DFT results

| formula | space group | method | result |
|---|---|---|---|
| HfNbSe4 | C2/m | r2SCAN+rVV10 | states at Fermi level with spin-orbit coupling 0.40 per eV per atom |
| La2IrAuZn4 | Amm2 | r2SCAN | states at Fermi level with spin-orbit coupling 0.51 per eV per atom |
| Pa2S3 | Pnma | r2SCAN | states at Fermi level with spin-orbit coupling 0.87 per eV per atom |
| ScMgNiPt | F-43m | r2SCAN | states at Fermi level with spin-orbit coupling 0.58 per eV per atom; cohesive energy with spin-orbit coupling 4.59 eV/atom |
| SrIrGa2 | R-3m | r2SCAN | states at Fermi level with spin-orbit coupling 0.35 per eV per atom |
| Sr2CuAu4Ga3 | P-4m2 | r2SCAN | states at Fermi level with spin-orbit coupling 0.42 per eV per atom |
| Sc4AlSnN2 | P-6m2 | r2SCAN | states at Fermi level with spin-orbit coupling 0.43 per eV per atom |
| YTe2 | Immm | r2SCAN+rVV10 | states at Fermi level with spin-orbit coupling 0.29 per eV per atom |